{"formula": "gaseous HfBr(NMe2)3", "xc": "PBE0-D3(BJ)", "central-atom-to-ligand Hf-Br distance [Å]": 2.546, "central-atom-to-ligand Hf-N distance [Å]": 2.007, "intrinsic atomic orbital (IAO) charge of the central Hf atom [e]": 1.27, "Bader partial charge on the Hf centre [e]": 2.38}
{"formula": "gaseous HfBr⁻", "case": "triplet, anion of: hafnium monobromide", "xc": "ωB97X-D3(BJ)", "Hf–Br interatomic distance [Å]": 2.609}
{"formula": "gaseous HfBr2", "case": "name: hafnium dibromide", "xc": "ωB97X-D3(BJ)", "centre-to-ligand Hf–Br distance [Å]": 2.464, "Br-Hf-Br bond angle [°]": 180}